transition-state theory on RPBE//r2SCAN+rVV10 predicts that the reaction OH* + MeOH → OMe* + H2O (surface group's replacement) on hydroxylated m-HfO2(-111) with 2.3 terminal and 2.3 bridging OH per nm² (1.31 nm² supercell) (remark: not checked against measurements; the barrier may be largely the molecule's release from another site; the products lie above the transition state) has a log10 of the rate constant of crossing the barrier in s⁻¹ (from the adsorbed state, 100 °C) of 7.1, a log10 of the rate constant of crossing the barrier in s⁻¹ (from the adsorbed state, 200 °C) of 8.2, a log10 of the rate constant of crossing the barrier in s⁻¹ (from the adsorbed state, 300 °C) of 9.0 and a log10 of the rate constant of crossing the barrier in s⁻¹ (from the adsorbed state, 400 °C) of 9.6. rev-vdW-DF2//r2SCAN+rVV10 gives the etch reaction PbF2(s) + 2 CH4(g) → Pb(CH3)2(g) + 2 HF(g) of PbF2 (bulk) (Fm-3m) (remark: only r2SCAN+rVV10 has a lab check's verdict) an overall reaction energy per atom removed of 5.35 eV. r2SCAN meta-GGA predicts that B interstitial at the (112)[1-10] symmetric tilt GB in C11b MoSi2 (most stable interstitial segregation site, A = 0.82 nm² per solute atom) (remark: not checked against measurements) has a segregation energy from an interstitial site in bulk MoSi2 (negative if bound) of -1.34 eV. optB88-vdW//rev-vdW-DF2 gives the reaction Co(tmeda)Cl2* + SiH3* → Co(tmeda)Cl* + SiH3Cl* on Si-terminated CoSi2(111) (tmeda: tetramethylethylenediamine) (remark: this method puts whole depositions too far uphill) a reaction energy (each species adsorbed separately) of 0.23 eV. r2SCAN meta-GGA gives cation-codoped polar orthorhombic ZrO2 containing Mg (6.25% of cation sites) and Mo (6.25% of cation sites) (σ = 0, single SQS configuration, Zr28Mg2Mo2O64) a mean static permittivity (at fixed strain) of 28.9, a static permittivity along the long axis a (at fixed strain) of 22.2, a static permittivity along b (at fixed strain) of 30.7 and a static permittivity along the polar axis c (at fixed strain) of 33.8. r2SCAN+rVV10 predicts that a Si atom (in C2H7NSi; bonded to H and N, and to 2 O of the surface) of the adsorbed product of the step O-H* + O-SiH(NMe2)2* → (O)2SiH(NMe2)* + HNMe2 (earlier: SiH(NMe2)3 binds at O-H and loses NMe2 as HNMe2) on hydroxylated α-Al2O3(0001), with 15.3 bridging OH per nm² (coverage 0.73 per nm²) (remark: the product may have lower forms) has a bond length Si-H of 1.49 Å, a bond length Si-N of 1.79 Å, a shortest bond length Si-O (to the surface) of 1.63 Å, a longest bond length Si-O (to the surface) of 1.64 Å and a height above the adsorbate-free surface's top heavy atom of 0.9 Å. r2SCAN + T-matrix and Boltzmann transport predicts that Ga on Zn's site in ZnTe (F-43m) (charge +1, no free-carrier scattering, 1e20 defects/cm³) (remark: this method missed its lab check on dopants that give free carriers; the defect's scattering is probably a little low) has a mean phonon-defect scattering rate (0.5 THz) of 0.018 ns⁻¹, a mean phonon-defect scattering rate (1 THz) of 0.36 ns⁻¹, a mean phonon-defect scattering rate (1.5 THz) of 4.8 ns⁻¹ and a mean phonon-defect scattering rate (2 THz) of 7.5 ns⁻¹. r2SCAN on PBEsol geometries predicts that In on Al's site at the 1/2⟨110⟩ 60° dislocation in Al (Fm-3m) (Burgers vector 1/2⟨110⟩, line along ⟨110⟩, glide plane (111), one defect per 8.5 Å of line) (remark: this method missed its lab check) has a binding energy to the dislocation (positive if they attract) of 0.41 eV. HISS gives a pair made of a F interstitial defect and Mg replacing Si (F_{i}–Mg_{Si}) in 4H-SiC (P6_3mc, no. 186) (at the h site of Si, total magnetic moment 0 μ_B for q = -1 and 1 μ_B for q = -2, metastable configuration for q = -1) (remark: a lower electronic state was found; one charge is never the lowest (negative U); such values missed their lab check) a vertical photoionization energy (electron release from charge -2) of 3.20 eV and a vertical emission energy if radiative (hole capture at charge -2) of 0.48 eV. HSE06 (partly with r2SCAN force constants) + T-matrix and Boltzmann transport gives Co replacing Zn (CoZn) in ZnInGaO4 (R3m, no. 160) (orientationally averaged, ordered configuration, +1 charge state with 4 unpaired electrons, without scattering by free carriers) (remark: the same calculation in r2SCAN missed its lab check on dopants that give free carriers; the defect's scattering is probably a little low; leaves out scattering by the defect's spin or reorientation; the change in the bonds probably reaches beyond the atoms calculated; the real, disordered material conducts heat much less well) a lattice thermal conductivity at 300 K (1e17 defects/cm³) of 24.6 W/(m K), a lattice thermal conductivity at 300 K (1e18 defects/cm³) of 24.6 W/(m K), a lattice thermal conductivity at 300 K (1e19 defects/cm³) of 24.3 W/(m K), a lattice thermal conductivity at 300 K (1e20 defects/cm³) of 22.4 W/(m K) and a lattice thermal conductivity at 300 K (1e21 defects/cm³) of 16.2 W/(m K). transition-state theory on RPBE with r2SCAN+rVV10's prefactor predicts that a Ni adatom on Ag(110) (remark: the same calculation in r2SCAN+rVV10 missed its lab check on barriers; the adatom is metastable, as it's lower once it enters or rearranges the surface; the prefactor is assumed, and may be tenfold off) has a rate per path of exchange with a surface atom (25 °C) of 4.1e+08 s⁻¹, a rate per path of exchange with a surface atom (100 °C) of 2.4e+09 s⁻¹, a rate per path of exchange with a surface atom (250 °C) of 1.7e+10 s⁻¹ and a rate per path of exchange with a surface atom (400 °C) of 5.3e+10 s⁻¹. r2SCAN meta-GGA gives an O atom (bonded to 1 In and 3 Zn; 3.03 Å from the defect) at an O vacancy holding one H (charge -1; as H on metal; the missing O was bonded to 4 Zn; nearest metals Zn at 1.8 Å, Zn at 1.9 Å, Zn at 2.1 Å, Zn at 2.1 Å and Ga at 3.5 Å) in amorphous oxide with a metal composition of In:Ga:Zn = 5:1:6 (remark: such values missed their lab check; a learned potential made the glass; it may ionize in a larger cell; metals trap two of the electrons, and in HSE06 such forms are almost never as stable as charge +1) a quadrupole coupling C_Q of ¹⁷O of 1.90 MHz and a field-gradient asymmetry η of 0.39.